1. film of CsCl-type TmTl (110) on cubic Rb<sub>2</sub>Te (110), coincidence cell 3: r2SCAN+rVV10 (remark: this method failed a lab check: work of separation) work of separation 0.590 J/m²
2. film of spinel ZnCr<sub>2</sub>O<sub>4</sub> (111) on hexagonal MoTe<sub>2</sub> (0001): r2SCAN+rVV10 work of separation 0.299 J/m², shortest distance across 2.74 Å, interface dipole 0.261 eV
3. film of rhombohedral CaCN<sub>2</sub> (01-12) on rhombohedral Bi<sub>2</sub>Te<sub>2</sub>Se (0001): r2SCAN+rVV10 work of separation 0.315 J/m², shortest distance across 3.31 Å, interface dipole -0.178 eV
4. film of α-Ta (110) on trigonal Sb<sub>2</sub>Te (0001): r2SCAN+rVV10 work of separation 2.65 J/m², shortest distance across 2.72 Å, contact potential 0.468 eV
5. Fd-3m LuIr2(110) on Im-3m W(110): r2SCAN+rVV10 work of separation 5.36 J/m², shortest distance across 2.42 Å, contact potential -0.458 eV
6. film of tetragonal TiSb<sub>2</sub> (101) on cubic Ca (111): r2SCAN+rVV10 work of separation 1.97 J/m², shortest distance across 2.97 Å, contact potential 1.12 eV
7. I41md TaAs(001) on Fm-3m Cu(100), fit 2: r2SCAN+rVV10 work of separation 1.94 J/m², shortest distance across 2.68 Å, contact potential -0.122 eV
8. film of L12 ScRh<sub>3</sub> (100) on tetragonal Rb<sub>2</sub>CaH<sub>4</sub> (001): r2SCAN+rVV10 (remark: this method failed a lab check: work of separation) work of separation 1.16 J/m²
9. film of tetragonal TiAlN<sub>2</sub> (001) [rock salt (100)] on tetragonal AlGaAs<sub>2</sub> (001) [zincblende (100)]: r2SCAN+rVV10 (remark: this method failed a lab check: work of separation) work of separation 1.80 J/m²
10. film of bcc Nb (111) on InSe (0001) (P-6m2): r2SCAN+rVV10 (remark: this method failed a lab check: work of separation) work of separation 2.39 J/m²
11. film of trigonal GaPO<sub>4</sub> (0001) on rhombohedral Al<sub>2</sub>O<sub>3</sub> (0001): r2SCAN+rVV10 work of separation 2.81 J/m², shortest distance across 1.75 Å, interface dipole 1.91 eV
12. film of cubic ZrN (100) on monoclinic Zn<sub>3</sub>Mo<sub>2</sub>O<sub>9</sub> (10-2): r2SCAN+rVV10 (remark: this method failed a lab check: work of separation) work of separation 1.76 J/m²